First-principles data

| Compound | Symmetry | System | Functional | Remark | Result |
|---|---|---|---|---|---|
| Ti4Co7Al6 | Im-3m | - | MACE-MPA-0 (machine-learned potential) | - | bulk modulus 157 GPa |
| MnGe$_3$SSe$_3$ | Pm | - | rev-vdW-DF2 | - | largest spin moment on one atom 4.269 μB |
| MoSe2 | - | sheet | PBEsol | - | ionization energy 5.4 eV |
| ordered WS$_{0.5}$Se$_{1.5}$ | C2/m | under biaxial strain of +1% in the (100) plane | GFN1-xTB (tight binding) | - | volume 19 Å³/atom |
| TiSiO$_4$ | Cmmm | - | r²SCAN | - | hole mass (harmonic mean over directions) 1.865 m_e |
| InGaSeTe | P3m1 | - | PBE+D3(BJ) | - | lattice constant a 4.057 Å; lattice constant c 16.52 Å; density 5.518 g/cm³; mean distance to the nearest neighbour 2.632 Å |
| ScTi$_6$Ta intermetallic | P-6m2 | - | PBE | - | volume 18 Å³/atom |
| SnSi$_2$CGe$_2$ | Imm2 | - | PBEsol | - | density of states within about 0.2 eV of the Fermi level 0.238 states/eV per atom |
| tantalum niobium tungsten oxide Ta$_2$NbWO$_8$ | C2/m | under biaxial strain of +2.4% in the (001) plane | AM05 | - | density of states within about 0.4 eV of the Fermi level 0.500 states/eV per atom |
| cobalt molybdenum silicide CoMoSi | P-62m | under an applied pressure of 3 GPa | PBEsol | - | lattice constant a 7.006 Å; lattice constant c 2.633 Å; density 8.143 g/cm³; mean distance to the nearest neighbour 2.502 Å; mean distance from the Co site to its 13 nearest neighbours 2.646 Å |
| ordered ZrS$_{0.5}$Se$_{1.5}$ | P-3m1 | P-3m1 chemical order, 25% hetero-pairs | optB88-vdW | doubtful: it includes the strain energy of another functional's geometry | formation energy -1.5 eV/atom |
| PbCd6HgSe8 | Pm | +0.5% biaxial strain in the (001) plane | MACE-MPA-0 (machine-learned potential) | - | volume 32 Å³/atom |